First-principles data

| crystal | case | method | remark | core-level C 1s binding-energy shift (relative to C bonded to 3 H and Al in gaseous AlMe3) [eV] |
|---|---|---|---|---|
| bare amorphous InGaZnO4 substrate | C atom (in CH3; bonded to 3 H, and to Ga of the surface) of the adsorbed product of the step AlMe2* → AlMe* + Me* (earlier: AlMe3 monomer dissociates at its bond to Me), coverage 0.86 per nm² | HSE06 ΔSCF on r2SCAN+rVV10 geometries | not checked against measurements; one small patch, and a learned potential made the glass; the product may have lower forms | 0.19 |